Calculated properties

- gas-phase dissociative ionization e⁻ + WOF4(NHMe2) → WOF4⁺ + HNMe2 + 2 e⁻: ωB97M-V//ωB97X-D3(BJ) (remark: not checked against measurements) 0 K thermochemical threshold energy 14.08 eV